First-principles data

compound, symmetry, theory, volume per atom [Å3/atom]
Zr4C3, C2/c, r2SCAN meta-GGA, 15.0
TlSe-type InGaTe2, -, r2SCAN meta-GGA, 30.9